DFT results

Lu3Ag4Sn4 (Immm, No. 71) was studied in r2SCAN, where its density equals 9.61 g/cm^3, its formation energy with respect to competing phases equals 46 meV/atom, its cohesive energy of the solid equals 3.81 eV atom⁻¹ and its D(EF) equals 0.23 per eV per atom.
Within r2SCAN, Dy4Cd (I4/mmm, No. 139) is found to have a density of 8.64 g/cm^3 and a D(EF) of 0.66 per eV per atom.
Within r2SCAN, NaCl-type YSe is found to have a density of 5.84 g/cm^3, a cohesive energy of the solid of 5.33 eV atom⁻¹ and a D(EF) of 0.498 per eV per atom.
TbSe2 (P4/nmm, No. 129) was studied in r2SCAN, where its density equals 7.63 g/cm^3, its formation energy with respect to competing phases equals 33 meV/atom and its D(EF) equals 0.13 per eV per atom.
Ba7Sr8MgO16 (C2/m, No. 12) (without spin polarization) was studied in r2SCAN0, where its density equals 5.49 g/cm^3.
antiperovskite Y3InC was studied in r2SCAN, where its density equals 5.49 g/cm^3, its cohesive energy of the solid equals 5.17 eV atom⁻¹ and its D(EF) equals 0.067 per eV per atom.
Within r2SCAN, Ca3SO6 (R-3, No. 148) is found to have a density of 3.68 g/cm^3, a formation energy with respect to competing phases of 306 meV/atom and a cohesive energy of the solid of 5.04 eV atom⁻¹.
Within r2SCAN+rVV10, Ba3ScBi3 (Cmce) is found to have a density of 6.09 g/cm^3, a formation energy with respect to competing phases of 8 meV/atom and a cohesive energy of the solid of 3.74 eV atom⁻¹.